First-principles data

Si (elemental silicon), defect pair of a Bi substitutional and a S substitutional, charge 0, spin 1/2, about Cs symmetry, nucleus: Si with 4 Si at 2.35 to 2.37 Å, 3.73 Å from the atom with the most spin, mean of 2 alike; DD-PBE0 on HSE06 geometries (remark: probably depends on the cell's size; the isotropic part lacks core polarization); isotropic ²⁹Si hyperfine coupling a -17.9 MHz; axial ²⁹Si hyperfine coupling b (A∥ = a + 2b) -0.88 MHz
4H-carborundum, defect pair of C-site S and a Si vacancy, 4H polytype, charge +1, spin 3/2, on the hexagonal site of Si and the quasi-cubic site of C, about Cs symmetry, nucleus: Si with 4 C at 1.84 to 1.89 Å, 1.84 Å from the atom with the most spin, mean of 4 alike; r2SCAN on HSE06 geometries (remark: a state with opposed spins is lower; the ground state is unsure; the isotropic part lacks core polarization); isotropic ²⁹Si hyperfine coupling a 10.9 MHz; axial ²⁹Si hyperfine coupling b (A∥ = a + 2b) 0.18 MHz